* the gas-phase reaction HfCpBr3 → HfCpBr2 + Br: ωB97M-V//PBE0-D3(BJ) (remark: not checked against measurements) bond dissociation enthalpy at 298 K 408.8 kJ/mol, Gibbs energy of reaction at 298 K and 1 bar 368 kJ/mol, Gibbs energy of reaction at 500 K and 1 bar 340 kJ/mol, Gibbs energy of reaction at 700 K and 1 bar 312 kJ/mol
* the gas-phase reaction MgCl(NMe2) → MgCl + NMe2: ωB97M-V//PBE0-D3(BJ) (remark: not checked against measurements) bond dissociation enthalpy at 298 K 281.0 kJ/mol, Gibbs energy of reaction at 298 K and 1 bar 233 kJ/mol, Gibbs energy of reaction at 500 K and 1 bar 200 kJ/mol, Gibbs energy of reaction at 700 K and 1 bar 167 kJ/mol
* gas-phase reaction GeI → Ge + I: ωB97M-V//PBE0-D3(BJ) (remark: spin-orbit coupling is treated only roughly) bond dissociation enthalpy at 298 K 257.8 kJ/mol, Gibbs energy of reaction at 298 K and 1 bar 233 kJ/mol, Gibbs energy of reaction at 500 K and 1 bar 215 kJ/mol, Gibbs energy of reaction at 700 K and 1 bar 196 kJ/mol
* the gas-phase reaction Zn(OtBu)2 → Zn(OtBu) + OtBu: ωB97M-V//PBE0-D3(BJ) (remark: not checked against measurements) bond dissociation enthalpy at 298 K 358.1 kJ/mol, Gibbs energy of reaction at 298 K and 1 bar 303 kJ/mol, Gibbs energy of reaction at 500 K and 1 bar 263 kJ/mol, Gibbs energy of reaction at 700 K and 1 bar 223 kJ/mol
* gas-phase reaction BCl2(NEtMe) → BCl2 + NEtMe: r2SCAN-D4//PBE0-D3(BJ) (remark: not checked against measurements) bond dissociation enthalpy at 298 K 480.8 kJ/mol
* gas-phase reaction SiMe3(CH2SiMe3) → SiMe3 + CH2SiMe3: ωB97M-V//PBE0-D3(BJ) bond dissociation enthalpy at 298 K 394.0 kJ/mol, Gibbs energy of reaction at 298 K and 1 bar 332 kJ/mol, Gibbs energy of reaction at 500 K and 1 bar 289 kJ/mol, Gibbs energy of reaction at 700 K and 1 bar 246 kJ/mol
* the gas-phase reaction In(thd) → In + thd, thd: 2,2,6,6-tetramethyl-3,5-heptanedionato: ωB97M-V//PBE0-D3(BJ) (remark: not checked against measurements; spin-orbit coupling is treated only roughly) bond dissociation enthalpy at 298 K 381.4 kJ/mol, Gibbs energy of reaction at 298 K and 1 bar 335 kJ/mol, Gibbs energy of reaction at 500 K and 1 bar 302 kJ/mol, Gibbs energy of reaction at 700 K and 1 bar 270 kJ/mol
* gas-phase reaction WF5(hmds) → WF5 + hmds, hmds: bis(trimethylsilyl)amido: PBE0-D3(BJ) (remark: not checked against measurements) bond dissociation enthalpy at 298 K 341.8 kJ/mol, reaction entropy at 298 K and 1 bar 251 J/(mol K)
* gas-phase reaction W(CO)5(OH2) → W(CO)5 + H2O: PBE0-D3(BJ) (remark: this method missed its lab check) bond dissociation enthalpy at 298 K 85.1 kJ/mol, reaction entropy at 298 K and 1 bar 122 J/(mol K)
* the gas-phase reaction HfCl3(OCH2CF3) → HfCl3 + OCH2CF3: ωB97M-V//PBE0-D3(BJ) (remark: not checked against measurements) bond dissociation enthalpy at 298 K 508.1 kJ/mol, Gibbs energy of reaction at 298 K and 1 bar 455 kJ/mol, Gibbs energy of reaction at 500 K and 1 bar 416 kJ/mol, Gibbs energy of reaction at 700 K and 1 bar 378 kJ/mol
* gas-phase reaction Ca(acnac)2 → Ca(acnac) + acnac, acnac: 4-methylamino-3-penten-2-onato: CCSD(T)//PBE0-D3(BJ) (remark: not checked against measurements) bond dissociation enthalpy at 298 K 470.7 kJ/mol
* gas-phase reaction BCl(NH2)2 → BCl(NH2) + NH2: PBE0-D3(BJ) (remark: not checked against measurements) bond dissociation enthalpy at 298 K 524.8 kJ/mol, reaction entropy at 298 K and 1 bar 170 J/(mol K)
* the gas-phase reaction Rh(C5Me5)(cod) → Rh(C5Me5) + cod, cod: 1,5-cyclooctadiene: ωB97M(2)//PBE0-D3(BJ) (remark: not checked against measurements) bond dissociation enthalpy at 298 K 421.4 kJ/mol
* gas-phase reaction TiEt3 → TiEt2 + Et: r2SCAN-D4//PBE0-D3(BJ) bond dissociation enthalpy at 298 K 225.2 kJ/mol
* gas-phase reaction Zr(MeCp)H3 → Zr(MeCp)H2 + H: r2SCAN-D4//PBE0-D3(BJ) (remark: not checked against measurements) bond dissociation enthalpy at 298 K 299.1 kJ/mol
* gas-phase reaction IrCp(CO)(py) → IrCp(py) + CO, py: pyridine: PBE0-D3(BJ) (remark: not checked against measurements) bond dissociation enthalpy at 298 K 137.8 kJ/mol, reaction entropy at 298 K and 1 bar 132 J/(mol K)
* gas-phase reaction PH2(NHtBu) → PH2 + NHtBu: CCSD(T)//PBE0-D3(BJ) (remark: not checked against measurements) bond dissociation enthalpy at 298 K 298.0 kJ/mol
* gas-phase reaction TiCl2(OH)2 → TiCl(OH)2 + Cl: r2SCAN-D4//PBE0-D3(BJ) bond dissociation enthalpy at 298 K 423.5 kJ/mol
* gas-phase reaction Sb(SH)3 → Sb(SH)2 + SH: r2SCAN-D4//PBE0-D3(BJ) (remark: not checked against measurements) bond dissociation enthalpy at 298 K 245.1 kJ/mol
* the gas-phase reaction Rh(MeCp)(C2H4)2 → Rh(C2H4)2 + MeCp: r2SCAN-D4//PBE0-D3(BJ) (remark: not checked against measurements) bond dissociation enthalpy at 298 K 328.8 kJ/mol
* gas-phase reaction ZnH(SMe) → ZnH + SMe: ωB97M-V//PBE0-D3(BJ) (remark: not checked against measurements) bond dissociation enthalpy at 298 K 327.5 kJ/mol, Gibbs energy of reaction at 298 K and 1 bar 287 kJ/mol, Gibbs energy of reaction at 500 K and 1 bar 258 kJ/mol, Gibbs energy of reaction at 700 K and 1 bar 230 kJ/mol
* the gas-phase reaction Pt(C5Me5)Me3 → PtMe3 + C5Me5: PBE0-D3(BJ) (remark: not checked against measurements) bond dissociation enthalpy at 298 K 297.5 kJ/mol, reaction entropy at 298 K and 1 bar 228 J/(mol K)
* gas-phase reaction Zr(NHMe)(OMe)3 → Zr(OMe)3 + NHMe: PBE0-D3(BJ) (remark: not checked against measurements) bond dissociation enthalpy at 298 K 360.7 kJ/mol, reaction entropy at 298 K and 1 bar 176 J/(mol K)
* gas-phase reaction InCl2(OPh) → InCl2 + OPh: PBE0-D3(BJ) (remark: not checked against measurements) bond dissociation enthalpy at 298 K 203.6 kJ/mol, reaction entropy at 298 K and 1 bar 170 J/(mol K)
* the gas-phase reaction Te(SiMe3)2 → Te(SiMe3) + SiMe3: CCSD(T)//PBE0-D3(BJ) (remark: spin-orbit coupling is treated only roughly) bond dissociation enthalpy at 298 K 291.4 kJ/mol
* the gas-phase reaction Rh(allyl)3 → Rh(allyl)2 + allyl: ωB97M-V//PBE0-D3(BJ) (remark: not checked against measurements; unsure, as CCSD(T) disagrees) bond dissociation enthalpy at 298 K 203.5 kJ/mol, Gibbs energy of reaction at 298 K and 1 bar 146 kJ/mol, Gibbs energy of reaction at 500 K and 1 bar 107 kJ/mol, Gibbs energy of reaction at 700 K and 1 bar 69 kJ/mol
* gas-phase reaction MgCl(OiPr) → MgCl + OiPr: ωB97M(2)//PBE0-D3(BJ) (remark: not checked against measurements) bond dissociation enthalpy at 298 K 387.7 kJ/mol
* gas-phase reaction Hf(NEt2)(OMe)3 → Hf(OMe)3 + NEt2: ωB97M(2)//PBE0-D3(BJ) (remark: not checked against measurements) bond dissociation enthalpy at 298 K 375.9 kJ/mol
* gas-phase reaction Ti(SH)4 → Ti(SH)3 + SH: ωB97M-V//PBE0-D3(BJ) (remark: not checked against measurements; unsure, as CCSD(T) disagrees) bond dissociation enthalpy at 298 K 276.8 kJ/mol, Gibbs energy of reaction at 298 K and 1 bar 224 kJ/mol, Gibbs energy of reaction at 500 K and 1 bar 189 kJ/mol, Gibbs energy of reaction at 700 K and 1 bar 154 kJ/mol
* the gas-phase reaction GaMe2(acac) → GaMe2 + acac, acac: acetylacetonato: ωB97M(2)//PBE0-D3(BJ) (remark: not checked against measurements) bond dissociation enthalpy at 298 K 463.1 kJ/mol
* gas-phase reaction CdH2 → CdH + H: PBE0-D3(BJ) bond dissociation enthalpy at 298 K 288.5 kJ/mol, reaction entropy at 298 K and 1 bar 118 J/(mol K)
* the gas-phase reaction BiH2(nPr) → BiH2 + nPr: r2SCAN-D4//PBE0-D3(BJ) (remark: not checked against measurements) bond dissociation enthalpy at 298 K 173.2 kJ/mol